Q: What does RPBE give for B on the Si site at the Σ9 (221)[1-10] symmetric tilt GB in CaF₂-type CoSi2 (GB solute coverage = 0.79 atoms nm⁻²) (remark: not checked against measurements)?
A: The segregation energy from the same sort of site in bulk CoSi2 (negative if bound) at the most stable site is -1.03 eV.